Simulation summary

Q: What does hybrid DFT (HSE06) give for the (101̄1) Pt₂Sn₃ surface (R3̄c) (11.1 Å film) (remark: doubtful: it includes the strain energy of another functional's geometry)?
A: The surface energy σ is 1.05 J m⁻².

Task: estimate the DD-RSH-CAM result for Au substituting for Mn in SrMn2F6 (C2/m) (1 in 8) (remark: not the ground state).
Answer: computed largest energy gap near the Fermi level 3.158 eV, computed gap between the highest occupied and lowest unoccupied levels 1.878 eV, total spin moment per cell 36 μ_B and maximum site-projected spin moment 4.495 μ_B

Task: estimate the DFT (r2SCAN) result for V₄Cr₃Ru (Pmmm).
Answer: DOS within ~0.4 eV of EF 0.659 states/eV per atom, Hill shear modulus 97.97 GPa, VRH-averaged elastic modulus E 259.7 GPa, νH 0.325, longitudinal acoustic velocity (polycrystalline average) 7.019 km s⁻¹ and polycrystalline transverse sound velocity 3.571 km s⁻¹

Task: estimate the MACE-MPA-0 (machine-learned potential) result for W at the Sb position in Y₄SbAsSe₂ (P2/m) (1 in 4).
Answer: substitution energy E_sub 5.81 eV

Task: estimate the DFT-PBEsol result for TaMoNb₄W₁₀ (Amm2).
Answer: volume 16.1 Å³/atom

Q: What does DFT (LDA) give for a neutral Cu interstitial defect in CaMg₂S₃ (P3̄m1) (24-atom cell) (remark: doubtful)?
A: The total spin moment per cell is 0.000 μ_B and the maximum site-projected spin moment is 0.000 μ_B.

Task: estimate the N12 result for Cd₇HgO₈ (Cmmm) (remark: doubtful: it includes the strain energy of another functional's geometry).
Answer: ΔEf -0.87 eV atom⁻¹

Q: What does DFT (r2SCAN) give for LiSr3Ru2O9 (P-3)?
A: The DOS within ~0.4 eV of EF is 0.577 states/eV per atom.

Q: What does hybrid DFT (HSE06) give for Sr₇Ca₃ (C2/m)?
A: The DOS within ~0.4 eV of EF is 0.981 states/eV per atom, the Hill shear modulus is 6.18 GPa, the VRH-averaged elastic modulus E is 15.97 GPa and the νH is 0.291.

Task: estimate the DFT-PBEsol result for the (001) HfCrP surface (Pnma) (14.9 Å film).
Answer: mean nearest-neighbour (NN) spacing 2.450 angstrom, vertical distance between the film's topmost and bottommost nuclei 13.57 angstrom and minimum distance between any two atoms 2.358 angstrom

Task: estimate the HISS+SOC result for the (001) Lu₂ZrO₅ surface (Cmcm) (5.4 Å film).
Answer: computed E_gap 4.58 eV

Q: What does r2SCAN+D3(BJ) give for a neutral Pd vacancy (6-fold site) in Pd₇InSb₂As₂ (C2/m) (48-atom cell)?
A: The DOS within ~0.4 eV of EF is 0.333 states/eV per atom.

Q: What does DFT (LDA) give for a neutral Pt vacancy in MgPtAl (Pnma) (24-atom cell)?
A: The DOS within ~0.4 eV of EF is 0.350 states/eV per atom.

Task: estimate the hybrid DFT (HSE06) result for Zn₂CuAg (Imma).
Answer: volume 14.7 Å³/atom

Task: estimate the PET-MAD-S 1.6 (machine-learned potential) result for ZrTiTe₃ (P2₁/m).
Answer: bulk modulus 41 GPa

Q: What does DFT (r2SCAN) give for the (010) double perovskite In₂MnNiO₆ surface (8.0 Å film)?
A: The conduction band minimum below the vacuum level is 5.00 eV.